Relaxed structures from a DFT study of GaMe3 adsorbed on bare anatase TiO2(001)

They can include metastable forms and reference structures, such as a clean host or a free molecule. Learned potentials proposed many of the starting structures, and made any amorphous part.

A slab (C3GaH9O72Ti36), relaxed in r2SCAN+rVV10 with the first 54 atoms held:
121
Lattice="11.3252 0 0 0 11.3252 0 0 0 29" pbc="T T F"
O 3.769 2.027 5
O 7.544 2.027 5
O 11.319 2.027 5
O 3.769 5.802 5
O 7.544 5.802 5
O 11.319 5.802 5
O 3.769 9.577 5
O 7.544 9.577 5
O 11.319 9.577 5
Ti 3.769 3.681 5.552
Ti 7.544 3.681 5.552
Ti 11.319 3.681 5.552
Ti 3.769 7.456 5.552
Ti 7.544 7.456 5.552
Ti 11.319 7.456 5.552
Ti 3.769 11.231 5.552
Ti 7.544 11.231 5.552
Ti 11.319 11.231 5.552
O 1.882 0.134 5.915
O 5.657 0.134 5.915
O 9.432 0.134 5.915
O 1.882 3.909 5.915
O 5.657 3.909 5.915
O 9.432 3.909 5.915
O 1.882 7.684 5.915
O 5.657 7.684 5.915
O 9.432 7.684 5.915
O 3.769 3.637 7.476
O 7.544 3.637 7.476
O 11.319 3.637 7.476
O 3.769 7.412 7.476
O 7.544 7.412 7.476
O 11.319 7.412 7.476
O 3.769 11.187 7.476
O 7.544 11.187 7.476
O 11.319 11.187 7.476
Ti 1.881 3.761 7.87
Ti 5.657 3.761 7.87
Ti 9.432 3.761 7.87
Ti 1.881 7.536 7.87
Ti 5.657 7.536 7.87
Ti 9.432 7.536 7.87
Ti 1.881 11.311 7.87
Ti 5.657 11.311 7.87
Ti 9.432 11.311 7.87
O 1.881 1.839 8.29
O 5.657 1.839 8.29
O 9.432 1.839 8.29
O 1.881 5.614 8.29
O 5.657 5.614 8.29
O 9.432 5.614 8.29
O 1.881 9.389 8.29
O 5.657 9.389 8.29
O 9.432 9.389 8.29
O 1.847 11.278 9.85
O 5.691 11.278 9.849
O 1.93 3.727 9.873
O 5.608 3.727 9.873
O 9.431 3.725 9.86
O 1.872 7.506 9.853
O 5.665 7.505 9.854
O 9.431 7.494 9.861
O 9.433 11.285 9.86
Ti 1.854 9.41 10.246
Ti 5.684 9.409 10.246
Ti 1.921 1.867 10.272
Ti 5.62 1.865 10.272
Ti 9.433 1.879 10.289
Ti 1.935 5.638 10.294
Ti 5.6 5.638 10.294
Ti 9.431 5.647 10.294
Ti 9.432 9.426 10.266
O 3.77 1.699 10.642
O 3.769 9.364 10.611
O 0.011 1.781 10.69
O 7.531 1.779 10.688
O 0.002 5.511 10.689
O 7.534 5.512 10.69
O 3.768 5.645 10.686
O 7.558 9.295 10.655
O 11.305 9.294 10.656
O 9.433 2 12.248
O 1.9 5.832 12.249
O 1.873 9.55 12.189
O 5.665 9.552 12.189
O 9.431 9.574 12.228
O 1.947 1.925 12.265
O 5.597 1.915 12.259
O 5.634 5.826 12.252
O 9.43 5.758 12.259
Ti 3.769 9.472 12.509
Ti 0.008 1.783 12.595
Ti 7.533 1.78 12.593
Ti 7.522 5.549 12.588
Ti 0.013 5.55 12.589
Ti 7.551 9.34 12.585
Ti 11.312 9.341 12.586
Ti 3.769 1.468 12.674
Ti 3.766 6.13 12.782
O 0.003 0.124 13.146
O 7.539 0.121 13.147
O 0.052 3.879 13.135
O 7.484 3.876 13.134
O 7.546 7.69 13.136
O 11.315 7.691 13.138
O 3.77 7.877 13.303
O 3.766 11.158 13.301
O 3.76 5.328 14.287
H 4.715 3.09 14.373
C 3.809 2.514 14.546
H 2.857 3.034 14.48
H 3.878 1.75 15.316
H 6.406 4.353 15.77
Ga 3.873 4.439 15.935
H 1.34 4.372 16.076
C 5.708 4.533 16.59
C 2.135 4.464 16.817
H 5.907 5.524 17.001
H 5.895 3.799 17.375
H 1.997 5.404 17.356
H 2.04 3.648 17.534

A slab (C3GaH9O72Ti36), relaxed in r2SCAN+rVV10 with the first 54 atoms held:
121
Lattice="11.3252 0 0 0 11.3252 0 0 0 29" pbc="T T F"
O 3.769 2.027 5
O 7.544 2.027 5
O 11.319 2.027 5
O 3.769 5.802 5
O 7.544 5.802 5
O 11.319 5.802 5
O 3.769 9.577 5
O 7.544 9.577 5
O 11.319 9.577 5
Ti 3.769 3.681 5.552
Ti 7.544 3.681 5.552
Ti 11.319 3.681 5.552
Ti 3.769 7.456 5.552
Ti 7.544 7.456 5.552
Ti 11.319 7.456 5.552
Ti 3.769 11.231 5.552
Ti 7.544 11.231 5.552
Ti 11.319 11.231 5.552
O 1.882 0.134 5.915
O 5.657 0.134 5.915
O 9.432 0.134 5.915
O 1.882 3.909 5.915
O 5.657 3.909 5.915
O 9.432 3.909 5.915
O 1.882 7.684 5.915
O 5.657 7.684 5.915
O 9.432 7.684 5.915
O 3.769 3.637 7.476
O 7.544 3.637 7.476
O 11.319 3.637 7.476
O 3.769 7.412 7.476
O 7.544 7.412 7.476
O 11.319 7.412 7.476
O 3.769 11.187 7.476
O 7.544 11.187 7.476
O 11.319 11.187 7.476
Ti 1.881 3.761 7.87
Ti 5.657 3.761 7.87
Ti 9.432 3.761 7.87
Ti 1.881 7.536 7.87
Ti 5.657 7.536 7.87
Ti 9.432 7.536 7.87
Ti 1.881 11.311 7.87
Ti 5.657 11.311 7.87
Ti 9.432 11.311 7.87
O 1.881 1.839 8.29
O 5.657 1.839 8.29
O 9.432 1.839 8.29
O 1.881 5.614 8.29
O 5.657 5.614 8.29
O 9.432 5.614 8.29
O 1.881 9.389 8.29
O 5.657 9.389 8.29
O 9.432 9.389 8.29
O 1.916 11.278 9.849
O 9.397 11.278 9.849
O 1.832 3.727 9.873
O 5.656 3.725 9.86
O 9.48 3.727 9.873
O 1.89 7.506 9.854
O 5.656 7.494 9.862
O 9.423 7.506 9.854
O 5.656 11.285 9.86
Ti 1.909 9.41 10.246
Ti 9.404 9.41 10.246
Ti 1.844 1.866 10.272
Ti 5.656 1.879 10.289
Ti 9.469 1.866 10.272
Ti 1.827 5.638 10.294
Ti 5.657 5.646 10.294
Ti 9.486 5.638 10.294
Ti 5.657 9.425 10.266
O 11.319 1.699 10.643
O 11.319 9.363 10.611
O 3.754 1.78 10.689
O 7.559 1.78 10.689
O 3.76 5.511 10.69
O 7.553 5.511 10.689
O 11.319 5.645 10.687
O 3.783 9.294 10.655
O 7.53 9.294 10.655
O 5.657 2 12.248
O 1.89 9.551 12.189
O 5.656 9.574 12.228
O 9.423 9.551 12.189
O 1.819 1.92 12.262
O 9.494 1.92 12.262
O 1.861 5.829 12.251
O 5.656 5.758 12.259
O 9.452 5.83 12.251
Ti 11.319 9.472 12.509
Ti 3.757 1.782 12.594
Ti 7.556 1.782 12.594
Ti 3.748 5.55 12.588
Ti 7.564 5.55 12.588
Ti 3.776 9.341 12.586
Ti 7.537 9.341 12.586
Ti 11.319 1.468 12.673
Ti 11.319 6.129 12.783
O 3.762 0.123 13.146
O 7.551 0.123 13.146
O 3.71 3.877 13.135
O 7.603 3.878 13.135
O 3.772 7.691 13.137
O 7.541 7.691 13.137
O 11.319 7.877 13.303
O 11.319 11.158 13.301
O 11.317 5.328 14.287
H 0.924 3.062 14.428
H 10.386 3.061 14.42
C 11.317 2.514 14.546
H 11.314 1.749 15.318
H 2.516 4.374 15.943
H 8.767 4.364 15.898
Ga 11.304 4.434 15.937
C 1.762 4.495 16.723
C 9.506 4.489 16.691
H 9.33 5.449 17.179
H 1.925 5.457 17.213
H 9.359 3.702 17.432
H 1.9 3.709 17.466

A slab (C3GaH9O72Ti36), relaxed in r2SCAN+rVV10 with the first 54 atoms held:
121
Lattice="11.3252 0 0 0 11.3252 0 0 0 29" pbc="T T F"
O 3.769 2.027 5
O 7.544 2.027 5
O 11.319 2.027 5
O 3.769 5.802 5
O 7.544 5.802 5
O 11.319 5.802 5
O 3.769 9.577 5
O 7.544 9.577 5
O 11.319 9.577 5
Ti 3.769 3.681 5.552
Ti 7.544 3.681 5.552
Ti 11.319 3.681 5.552
Ti 3.769 7.456 5.552
Ti 7.544 7.456 5.552
Ti 11.319 7.456 5.552
Ti 3.769 11.231 5.552
Ti 7.544 11.231 5.552
Ti 11.319 11.231 5.552
O 1.882 0.134 5.915
O 5.657 0.134 5.915
O 9.432 0.134 5.915
O 1.882 3.909 5.915
O 5.657 3.909 5.915
O 9.432 3.909 5.915
O 1.882 7.684 5.915
O 5.657 7.684 5.915
O 9.432 7.684 5.915
O 3.769 3.637 7.476
O 7.544 3.637 7.476
O 11.319 3.637 7.476
O 3.769 7.412 7.476
O 7.544 7.412 7.476
O 11.319 7.412 7.476
O 3.769 11.187 7.476
O 7.544 11.187 7.476
O 11.319 11.187 7.476
Ti 1.881 3.761 7.87
Ti 5.657 3.761 7.87
Ti 9.432 3.761 7.87
Ti 1.881 7.536 7.87
Ti 5.657 7.536 7.87
Ti 9.432 7.536 7.87
Ti 1.881 11.311 7.87
Ti 5.657 11.311 7.87
Ti 9.432 11.311 7.87
O 1.881 1.839 8.29
O 5.657 1.839 8.29
O 9.432 1.839 8.29
O 1.881 5.614 8.29
O 5.657 5.614 8.29
O 9.432 5.614 8.29
O 1.881 9.389 8.29
O 5.657 9.389 8.29
O 9.432 9.389 8.29
O 1.899 7.51 9.835
O 1.835 3.722 9.873
O 5.644 3.717 9.862
O 9.493 3.72 9.865
O 5.685 7.505 9.854
O 9.421 7.502 9.851
O 1.895 11.276 9.861
O 5.636 11.288 9.861
O 9.416 11.274 9.857
Ti 1.819 1.874 10.293
Ti 5.627 1.877 10.303
Ti 9.455 1.865 10.283
Ti 1.877 5.649 10.276
Ti 5.677 5.649 10.271
Ti 9.478 5.635 10.285
Ti 1.914 9.411 10.253
Ti 5.666 9.427 10.267
Ti 9.418 9.409 10.255
O 3.789 5.537 10.636
O 0.001 9.287 10.64
O 11.309 1.671 10.712
O 3.715 1.779 10.733
O 7.535 1.777 10.688
O 7.567 5.487 10.662
O 0.01 5.604 10.688
O 3.788 9.292 10.661
O 7.546 9.311 10.663
O 9.466 1.998 12.23
O 5.686 5.829 12.216
O 9.444 5.837 12.228
O 1.922 5.956 12.178
O 1.894 9.492 12.205
O 9.444 9.533 12.214
O 5.668 9.6 12.225
O 1.775 2.017 12.319
O 5.629 1.993 12.266
Ti 0.007 9.352 12.531
Ti 3.719 1.794 12.637
Ti 7.536 1.805 12.595
Ti 3.788 5.637 12.555
Ti 7.569 5.564 12.573
Ti 3.789 9.357 12.592
Ti 7.548 9.352 12.593
Ti 11.285 1.552 12.739
Ti 0.032 5.94 12.668
O 3.728 0.117 13.126
O 7.575 0.146 13.149
O 7.565 3.901 13.125
O 3.764 3.98 13.066
O 7.545 7.707 13.141
O 0.052 11.194 13.137
O 3.822 7.721 13.178
O 0 7.728 13.292
O 0.173 4.571 13.707
H 9.916 1.055 14.413
H 9.41 2.686 14.834
H 2.212 1.512 14.866
C 10.254 1.993 14.865
H 3.004 3.125 14.928
Ga 0.468 3.419 15.214
C 2.219 2.495 15.347
H 10.418 1.679 15.904
H 2.443 2.329 16.403
H 10.058 4.763 16.525
C 11.083 4.445 16.727
H 0.362 5.34 16.89
H 11.088 3.862 17.65

A slab (C3GaH9O72Ti36), relaxed in r2SCAN+rVV10 with the first 54 atoms held:
121
Lattice="11.3252 0 0 0 11.3252 0 0 0 29" pbc="T T F"
O 3.769 2.027 5
O 7.544 2.027 5
O 11.319 2.027 5
O 3.769 5.802 5
O 7.544 5.802 5
O 11.319 5.802 5
O 3.769 9.577 5
O 7.544 9.577 5
O 11.319 9.577 5
Ti 3.769 3.681 5.552
Ti 7.544 3.681 5.552
Ti 11.319 3.681 5.552
Ti 3.769 7.456 5.552
Ti 7.544 7.456 5.552
Ti 11.319 7.456 5.552
Ti 3.769 11.231 5.552
Ti 7.544 11.231 5.552
Ti 11.319 11.231 5.552
O 1.882 0.134 5.915
O 5.657 0.134 5.915
O 9.432 0.134 5.915
O 1.882 3.909 5.915
O 5.657 3.909 5.915
O 9.432 3.909 5.915
O 1.882 7.684 5.915
O 5.657 7.684 5.915
O 9.432 7.684 5.915
O 3.769 3.637 7.476
O 7.544 3.637 7.476
O 11.319 3.637 7.476
O 3.769 7.412 7.476
O 7.544 7.412 7.476
O 11.319 7.412 7.476
O 3.769 11.187 7.476
O 7.544 11.187 7.476
O 11.319 11.187 7.476
Ti 1.881 3.761 7.87
Ti 5.657 3.761 7.87
Ti 9.432 3.761 7.87
Ti 1.881 7.536 7.87
Ti 5.657 7.536 7.87
Ti 9.432 7.536 7.87
Ti 1.881 11.311 7.87
Ti 5.657 11.311 7.87
Ti 9.432 11.311 7.87
O 1.881 1.839 8.29
O 5.657 1.839 8.29
O 9.432 1.839 8.29
O 1.881 5.614 8.29
O 5.657 5.614 8.29
O 9.432 5.614 8.29
O 1.881 9.389 8.29
O 5.657 9.389 8.29
O 9.432 9.389 8.29
O 1.812 3.734 9.882
O 5.631 3.736 9.865
O 9.533 3.728 9.875
O 1.919 7.52 9.863
O 5.665 7.509 9.874
O 9.398 7.504 9.864
O 1.943 11.283 9.857
O 5.692 11.299 9.872
O 9.322 11.277 9.861
Ti 1.873 1.832 10.223
Ti 9.406 1.842 10.22
Ti 1.881 5.616 10.242
Ti 5.667 5.605 10.25
Ti 1.897 9.385 10.223
Ti 5.676 9.39 10.233
Ti 9.391 9.385 10.23
Ti 5.661 1.842 10.262
Ti 9.454 5.616 10.252
O 11.293 1.527 10.602
O 11.312 9.392 10.629
O 3.743 1.866 10.699
O 7.564 1.863 10.719
O 7.56 5.529 10.705
O 0.007 5.744 10.681
O 3.776 5.688 10.685
O 7.53 9.317 10.688
O 3.789 9.471 10.663
O 1.883 9.412 12.222
O 9.427 9.422 12.237
O 1.754 1.943 12.26
O 5.633 1.952 12.284
O 9.544 2.017 12.326
O 5.638 5.609 12.298
O 1.887 5.675 12.256
O 9.484 5.662 12.298
O 5.66 9.513 12.282
Ti 11.304 1.407 12.447
Ti 11.316 9.359 12.497
Ti 3.781 9.568 12.521
Ti 7.561 1.807 12.617
Ti 3.765 1.863 12.574
Ti 7.552 5.513 12.595
Ti 3.784 5.896 12.562
Ti 0.012 5.96 12.59
Ti 7.541 9.265 12.587
O 3.792 7.612 13.021
O 3.701 0.039 13.085
O 7.594 0.134 13.126
O 7.532 7.578 13.112
O 7.575 3.841 13.195
O 0.008 7.639 13.227
O 11.307 11.118 13.169
O 3.546 3.639 13.29
O 0.248 4.501 13.869
H 9.677 3.91 14.481
Ga 2.152 3.894 14.564
C 10.552 4.427 14.879
H 2.733 6.435 14.926
H 2.28 1.345 15.075
H 0.6 1.858 15.059
H 10.256 5.433 15.199
C 1.612 2.165 15.352
C 2.634 5.534 15.54
H 10.939 3.897 15.752
H 3.568 5.393 16.087
H 1.85 5.757 16.268
H 1.6 2.226 16.443
